Relaxed structures from a DFT study of Mn on In's site at the P core of the 30° Shockley partial in InP (F-43m)

They can include metastable forms and reference structures, such as a clean host or a free molecule. Learned potentials proposed many of the starting structures, and made any amorphous part.

The defect in the dipole's cell (In287MnP288, net moment 6 μB), relaxed in r2SCAN:
576
Lattice="22.3452 -20.4671 0.9988 21.172 20.4671 -0.9253 0 0 16.707" pbc="T T T"
P 13.004 9.788 -0.404
In 27.545 7.223 -0.252
P 27.514 9.777 -0.255
In 15.431 10.629 -0.277
In 29.91 10.644 -0.34
P 15.465 13.194 -0.254
P 17.894 6.388 -0.226
P 25.142 6.374 -0.193
In 20.312 7.226 -0.19
P 20.284 9.782 -0.207
In 22.697 10.629 -0.202
P 22.699 13.185 -0.164
In 17.89 14.042 -0.176
In 25.106 14.037 -0.198
In 25.213 3.819 -0.13
P 17.964 16.601 -0.085
P 25.13 16.591 -0.116
In 20.389 17.473 -0.06
In 15.862 0.44 0.036
In 22.94 0.41 0.029
P 13.523 -0.481 0.14
In 27.985 -2.994 0.242
In 13.553 -3.037 0.293
P 30.523 -7.234 0.395
P 32.971 -3.749 0.377
In 11.181 -6.567 0.484
In 32.938 -6.337 0.487
P 11.228 -4.051 0.494
P 8.739 -7.282 0.62
In 6.348 -3.004 0.738
In 35.411 -2.947 0.841
P 6.392 -0.442 0.872
In 4.059 0.476 0.992
P 42.953 -0.437 1.093
In 40.561 0.434 1.154
P 4.406 3.007 1.243
P 35.63 -0.405 1.263
In 6.856 3.839 1.305
P 6.917 6.392 1.42
In 35.946 3.905 1.512
P 9.976 -0.638 1.631
P 35.976 6.448 1.555
In 9.353 7.204 1.618
P 11.892 2.921 1.718
P 33.536 3.137 1.706
In 31.145 7.29 1.703
P 31.134 9.834 1.731
In 11.788 10.665 1.665
In 14.302 3.825 1.845
P 14.244 6.382 1.764
P 28.762 6.39 1.831
P 16.653 9.787 1.822
In 26.311 10.628 1.84
In 28.815 3.833 1.895
P 21.524 6.376 1.906
In 16.667 7.228 1.852
In 23.934 7.223 1.896
P 23.904 9.779 1.884
In 19.073 10.632 1.88
P 19.091 13.192 1.916
P 26.306 13.183 1.875
In 21.506 14.046 1.933
P 31.289 -0.455 2.026
P 19.183 2.974 1.956
P 26.424 2.967 1.963
In 21.595 3.82 1.972
P 21.566 16.604 2.025
In 23.978 17.472 1.998
P 24.176 -0.446 2.115
In 12.246 0.41 2.143
In 19.351 0.423 2.137
In 26.57 0.413 2.081
In 21.942 -16.598 2.243
P 16.949 -0.429 2.186
P 19.533 -17.479 2.29
P 22.011 -14.049 2.325
In 24.422 -13.153 2.338
P 24.403 -10.615 2.292
In 19.643 -9.808 2.331
In 22.022 -6.417 2.298
P 21.929 -3.849 2.264
In 17.109 -2.985 2.298
In 24.337 -3.003 2.269
In 33.532 0.668 2.266
In 17.213 -13.18 2.389
P 17.215 -10.631 2.424
In 26.816 -9.826 2.417
P 26.849 -7.256 2.379
P 19.595 -7.244 2.356
In 14.761 -6.407 2.445
P 14.712 -3.849 2.408
P 29.232 -3.843 2.362
In 31.651 -2.975 2.409
In 29.261 -6.409 2.461
In 9.965 -3.103 2.477
P 31.723 -10.687 2.562
In 12.38 -9.817 2.565
P 12.361 -7.268 2.608
P 34.161 -7.224 2.602
In 7.535 -6.435 2.717
In 36.594 -6.407 2.824
P 7.56 -3.885 2.776
In 7.825 0.432 2.802
P 36.659 -3.843 2.911
In 39.107 -3.011 3.011
P 2.97 -0.436 3.097
P 39.37 -0.46 3.229
In 0.582 0.444 3.154
In 36.994 0.394 3.325
P 8.135 2.93 3.377
P 37.11 2.968 3.563
In 10.591 3.725 3.745
P 10.583 6.309 3.728
In 34.781 7.278 3.661
In 32.362 4 3.809
P 32.348 6.522 3.797
In 12.998 7.211 3.835
P 13.004 9.785 3.773
In 29.927 10.657 3.832
In 27.553 7.239 3.921
P 27.525 9.794 3.92
In 15.428 10.634 3.901
P 15.455 13.2 3.925
P 15.526 2.969 3.971
P 30.028 2.974 3.973
In 17.953 3.816 4.028
In 25.214 3.822 4.044
P 17.887 6.374 3.952
P 25.151 6.379 3.982
In 20.306 7.222 3.988
P 20.286 9.781 3.969
In 22.7 10.634 3.975
P 22.715 13.194 4.011
In 17.881 14.04 4.007
In 25.125 14.053 3.978
In 30.104 0.401 4.132
P 22.815 2.968 4.068
P 17.945 16.599 4.106
P 25.19 16.614 4.058
In 20.367 17.466 4.122
P 27.73 -0.458 4.208
P 20.585 -0.442 4.211
In 15.663 0.423 4.237
In 22.978 0.414 4.196
P 23.13 -17.47 4.33
In 25.55 -16.6 4.337
In 20.726 -2.998 4.343
In 18.334 -16.613 4.388
P 25.624 -14.049 4.426
In 20.81 -13.194 4.418
In 23.253 -9.817 4.413
P 23.204 -7.251 4.428
In 18.392 -6.402 4.439
P 25.562 -3.853 4.38
P 18.321 -3.844 4.38
In 27.976 -3.006 4.423
P 13.223 -0.437 4.368
P 18.396 -14.057 4.467
In 28.046 -13.206 4.501
P 20.82 -10.64 4.451
P 28.085 -10.646 4.512
In 16.014 -9.797 4.519
P 15.982 -7.246 4.517
In 25.62 -6.416 4.454
In 13.48 -2.988 4.474
P 13.608 -10.65 4.62
In 30.507 -9.805 4.63
P 30.527 -7.229 4.569
P 32.985 -3.745 4.553
In 11.118 -6.359 4.67
In 32.944 -6.334 4.663
P 11.06 -3.768 4.687
P 8.735 -7.257 4.796
In 6.435 -2.997 4.906
In 35.446 -2.988 5.006
P 6.736 -0.438 4.996
In 4.29 0.433 5.133
In 33.566 0.661 5.201
P 42.881 -0.442 5.286
P 35.811 -0.469 5.438
In 40.497 0.437 5.362
P 4.444 2.984 5.408
In 6.882 3.819 5.462
P 6.931 6.379 5.583
In 35.966 3.908 5.665
P 35.982 6.45 5.736
In 9.361 7.204 5.787
In 11.791 10.667 5.842
P 11.841 2.886 5.926
P 33.569 3.114 5.859
P 14.229 6.359 5.946
In 31.139 7.3 5.906
P 31.132 9.841 5.914
In 14.273 3.794 6.034
In 28.806 3.838 6.042
P 28.757 6.394 6.006
In 16.656 7.215 6.027
P 16.648 9.778 5.996
In 26.309 10.622 6.017
P 19.19 2.973 6.129
P 26.418 2.967 6.139
In 21.6 3.82 6.147
P 21.526 6.375 6.08
In 23.936 7.221 6.069
P 23.902 9.777 6.059
In 19.07 10.626 6.054
P 19.094 13.186 6.088
P 26.299 13.176 6.058
In 21.509 14.045 6.105
P 31.457 -0.395 6.2
P 21.574 16.603 6.19
In 23.985 17.48 6.156
P 16.97 -0.439 6.283
P 24.156 -0.449 6.31
In 19.365 0.421 6.27
In 26.543 0.413 6.288
In 21.93 -16.605 6.425
P 19.517 -17.476 6.469
P 22.002 -14.052 6.508
In 24.42 -13.192 6.515
P 24.441 -10.638 6.542
In 19.626 -9.793 6.545
P 19.585 -7.237 6.541
In 22.002 -6.404 6.512
P 14.712 -3.857 6.534
P 21.926 -3.844 6.451
P 29.255 -3.823 6.536
In 17.107 -2.993 6.454
In 24.337 -3.004 6.454
In 17.218 -13.181 6.568
P 17.21 -10.631 6.608
In 26.864 -9.805 6.594
P 26.862 -7.241 6.561
In 14.765 -6.413 6.603
In 29.282 -6.392 6.638
In 31.674 -2.932 6.579
In 12.105 0.402 6.564
P 31.727 -10.688 6.737
In 12.38 -9.822 6.7
P 12.363 -7.274 6.697
P 34.16 -7.223 6.78
In 7.528 -6.45 6.905
In 9.928 -3.102 6.916
In 36.592 -6.405 7.012
P 7.528 -3.904 6.997
P 36.645 -3.841 7.115
In 39.087 -2.993 7.199
P 3.003 -0.426 7.188
In 7.681 0.448 7.229
In 0.609 0.442 7.274
P 39.295 -0.437 7.444
In 36.909 0.469 7.572
P 8.09 2.966 7.58
P 9.932 -0.629 7.741
P 37.101 3.016 7.752
In 34.767 7.289 7.837
In 10.56 3.744 7.942
P 10.574 6.322 7.908
P 13.005 9.788 7.95
In 32.36 3.904 7.961
P 32.358 6.455 7.965
In 12.995 7.214 8.012
In 29.909 10.644 8.013
P 15.556 2.974 8.144
P 30 3.002 8.141
P 17.894 6.388 8.127
In 27.545 7.222 8.102
P 20.284 9.782 8.146
P 27.514 9.777 8.098
In 15.432 10.629 8.077
P 15.465 13.194 8.1
In 30.184 0.459 8.246
P 22.81 2.964 8.248
In 17.968 3.835 8.2
In 25.212 3.818 8.224
P 25.141 6.373 8.161
In 20.312 7.226 8.163
In 22.697 10.629 8.151
P 22.699 13.185 8.19
In 17.89 14.042 8.178
In 25.106 14.037 8.155
P 25.13 16.591 8.238
P 17.964 16.602 8.269
In 20.389 17.472 8.293
P 20.536 -0.436 8.396
P 27.797 -0.438 8.363
In 15.862 0.44 8.389
In 22.94 0.409 8.382
P 23.139 -17.472 8.498
In 25.563 -16.609 8.498
In 20.706 -2.992 8.526
P 13.523 -0.481 8.494
In 18.34 -16.608 8.575
P 18.397 -14.052 8.649
P 25.631 -14.055 8.599
In 20.81 -13.198 8.608
P 20.82 -10.642 8.639
In 23.238 -9.8 8.636
P 23.214 -7.241 8.614
In 18.372 -6.394 8.628
In 25.632 -6.404 8.64
P 18.297 -3.835 8.56
P 25.576 -3.843 8.557
In 13.552 -3.037 8.647
In 27.992 -2.99 8.596
In 28.059 -13.222 8.668
P 28.089 -10.657 8.693
In 15.996 -9.792 8.702
P 15.959 -7.236 8.699
P 30.525 -7.233 8.748
P 32.972 -3.749 8.731
P 13.58 -10.625 8.798
In 30.512 -9.81 8.807
In 11.181 -6.567 8.837
In 32.942 -6.336 8.841
P 11.228 -4.052 8.848
P 8.739 -7.282 8.974
In 6.348 -3.005 9.092
In 35.412 -2.947 9.194
P 6.393 -0.443 9.226
In 4.06 0.473 9.346
P 42.954 -0.437 9.447
In 40.561 0.432 9.508
P 35.63 -0.404 9.616
P 4.406 3.005 9.6
In 6.858 3.835 9.659
P 6.92 6.39 9.776
In 35.946 3.905 9.867
P 35.976 6.449 9.909
P 9.976 -0.638 9.985
In 9.356 7.204 9.972
In 11.79 10.665 10.02
P 11.892 2.921 10.072
P 33.537 3.138 10.06
P 14.244 6.382 10.119
In 31.145 7.29 10.057
P 31.134 9.834 10.084
In 14.302 3.825 10.199
In 28.815 3.833 10.249
P 28.762 6.39 10.184
In 16.667 7.228 10.205
In 23.934 7.223 10.25
P 16.653 9.787 10.176
P 23.904 9.779 10.237
In 19.073 10.633 10.233
In 26.311 10.628 10.194
P 26.306 13.183 10.229
P 19.183 2.974 10.309
P 26.424 2.968 10.316
In 21.595 3.82 10.326
P 21.524 6.376 10.259
P 19.091 13.192 10.27
In 21.507 14.046 10.287
P 31.29 -0.454 10.381
In 26.57 0.413 10.436
P 21.566 16.603 10.378
In 23.978 17.472 10.352
P 16.949 -0.429 10.54
P 24.175 -0.446 10.469
In 12.246 0.41 10.497
In 19.35 0.423 10.491
P 19.532 -17.479 10.645
In 21.943 -16.609 10.601
P 21.929 -3.842 10.62
In 24.341 -3.001 10.631
In 33.533 0.668 10.62
P 22.008 -14.055 10.69
In 24.427 -13.203 10.698
P 24.44 -10.647 10.732
In 19.625 -9.793 10.738
P 26.853 -7.25 10.744
P 19.587 -7.237 10.713
In 22.004 -6.402 10.705
P 29.233 -3.841 10.717
In 17.108 -2.984 10.655
In 17.213 -13.183 10.751
P 17.209 -10.632 10.779
In 26.861 -9.814 10.776
In 14.76 -6.405 10.802
In 29.272 -6.406 10.818
P 14.711 -3.848 10.762
In 9.964 -3.103 10.831
In 31.653 -2.974 10.763
P 31.724 -10.687 10.919
In 12.381 -9.816 10.919
P 12.36 -7.267 10.962
P 34.161 -7.224 10.957
In 7.535 -6.435 11.071
P 7.56 -3.885 11.13
In 36.595 -6.407 11.178
In 7.825 0.432 11.156
P 36.659 -3.843 11.264
In 39.107 -3.011 11.365
P 2.97 -0.437 11.452
In 0.582 0.443 11.51
P 39.37 -0.46 11.583
In 36.995 0.395 11.679
P 8.134 2.93 11.732
P 37.11 2.969 11.917
In 34.781 7.278 12.016
In 10.591 3.725 12.099
P 10.583 6.309 12.084
P 13.004 9.785 12.128
In 32.362 4 12.163
P 32.348 6.522 12.15
In 12.998 7.211 12.189
In 29.928 10.657 12.186
P 15.526 2.969 12.325
P 30.028 2.974 12.326
P 17.887 6.374 12.306
P 25.151 6.379 12.335
In 20.306 7.222 12.341
In 27.553 7.239 12.275
P 20.286 9.781 12.322
P 27.525 9.794 12.273
In 15.428 10.634 12.255
In 22.7 10.634 12.328
P 15.455 13.2 12.279
In 25.125 14.053 12.331
P 22.815 2.968 12.421
In 17.953 3.816 12.382
In 25.214 3.822 12.398
P 22.715 13.193 12.365
In 17.881 14.04 12.361
P 25.19 16.614 12.412
In 30.103 0.402 12.486
P 17.944 16.599 12.46
In 20.367 17.466 12.476
P 27.73 -0.458 12.562
P 20.585 -0.441 12.565
In 15.663 0.423 12.591
In 22.978 0.415 12.551
P 23.13 -17.47 12.689
In 18.335 -16.613 12.746
In 25.551 -16.601 12.695
P 25.562 -3.853 12.738
P 18.321 -3.844 12.735
In 20.726 -2.997 12.707
P 13.222 -0.437 12.722
P 18.396 -14.056 12.826
P 25.623 -14.051 12.794
In 20.81 -13.194 12.791
P 20.821 -10.64 12.824
P 23.204 -7.25 12.8
In 18.392 -6.401 12.813
In 25.62 -6.415 12.828
In 13.48 -2.988 12.829
In 27.976 -3.006 12.781
In 28.045 -13.206 12.855
P 28.083 -10.646 12.879
In 16.015 -9.796 12.883
In 23.253 -9.816 12.855
P 15.982 -7.245 12.872
P 30.526 -7.229 12.927
P 32.985 -3.745 12.907
P 13.608 -10.65 12.974
In 30.506 -9.805 12.988
In 11.118 -6.359 13.024
In 32.944 -6.334 13.018
P 11.06 -3.768 13.041
P 8.735 -7.257 13.15
In 6.434 -2.997 13.26
P 6.736 -0.438 13.35
In 35.446 -2.988 13.36
In 4.29 0.434 13.488
P 42.881 -0.443 13.641
In 33.565 0.661 13.557
In 40.497 0.438 13.716
P 35.811 -0.469 13.791
P 4.443 2.985 13.766
In 6.88 3.822 13.816
P 6.928 6.381 13.939
In 35.966 3.908 14.02
P 35.981 6.45 14.09
In 9.357 7.205 14.14
P 33.569 3.114 14.212
In 11.788 10.667 14.196
P 11.841 2.886 14.28
P 14.229 6.359 14.3
In 31.139 7.3 14.259
P 16.648 9.778 14.35
P 31.131 9.841 14.267
In 14.273 3.794 14.388
In 28.806 3.838 14.396
P 21.526 6.376 14.434
P 28.757 6.394 14.359
In 16.655 7.215 14.381
In 23.936 7.221 14.423
P 23.902 9.777 14.413
In 19.07 10.625 14.408
In 26.31 10.622 14.37
P 19.094 13.185 14.442
P 26.299 13.176 14.411
P 19.19 2.974 14.482
P 26.418 2.968 14.492
In 21.6 3.82 14.501
In 21.509 14.044 14.458
P 21.574 16.603 14.543
In 23.984 17.481 14.51
P 16.97 -0.439 14.636
P 31.456 -0.396 14.553
In 19.365 0.422 14.625
In 26.543 0.413 14.643
P 24.155 -0.449 14.664
P 19.519 -17.475 14.825
In 21.93 -16.594 14.783
P 21.926 -3.85 14.806
In 17.108 -2.993 14.811
In 24.334 -3.005 14.815
P 22.006 -14.046 14.873
In 17.218 -13.178 14.93
In 24.416 -13.144 14.875
P 19.594 -7.243 14.898
P 26.856 -7.246 14.925
In 22.02 -6.415 14.918
P 14.713 -3.858 14.888
P 29.254 -3.825 14.891
In 31.673 -2.933 14.933
In 12.105 0.402 14.918
P 17.215 -10.629 14.964
P 24.397 -10.609 14.983
In 19.644 -9.806 14.951
In 26.814 -9.817 14.953
In 14.766 -6.414 14.96
In 29.271 -6.395 14.995
P 31.724 -10.687 15.093
In 12.38 -9.822 15.055
P 12.363 -7.274 15.051
P 34.159 -7.223 15.135
In 7.529 -6.45 15.259
In 9.928 -3.102 15.27
In 36.591 -6.405 15.365
P 7.528 -3.904 15.351
P 36.645 -3.841 15.469
P 3.003 -0.426 15.541
In 39.087 -2.993 15.552
In 0.609 0.445 15.627
In 7.681 0.449 15.583
P 39.295 -0.438 15.797
In 36.908 0.47 15.926
P 8.089 2.967 15.933
P 9.932 -0.629 16.095
P 37.102 3.016 16.106
In 34.767 7.289 16.191
In 10.559 3.745 16.295
In 32.36 3.903 16.315
P 10.573 6.323 16.262
P 32.358 6.454 16.318
In 12.993 7.214 16.365
P 15.556 2.974 16.497
P 29.999 3.002 16.494
In 30.182 0.459 16.599
P 22.81 2.965 16.601
In 17.968 3.835 16.553
P 20.536 -0.436 16.749
P 27.797 -0.44 16.716
P 23.14 -17.471 16.852
In 18.341 -16.602 16.929
In 25.56 -16.595 16.851
P 25.575 -3.851 16.91
P 18.299 -3.837 16.913
In 20.71 -2.992 16.879
P 18.404 -14.051 17.003
P 25.623 -14.047 16.952
In 28.047 -13.214 17.021
In 20.808 -13.146 16.962
P 28.077 -10.652 17.045
P 20.915 -10.611 16.992
Mn 23.235 -9.799 16.992
P 23.214 -7.341 16.965
In 18.38 -6.399 16.982
In 25.582 -6.422 16.993
In 15.997 -9.795 17.056
P 15.962 -7.238 17.053
P 13.579 -10.625 17.151
In 30.497 -9.811 17.16
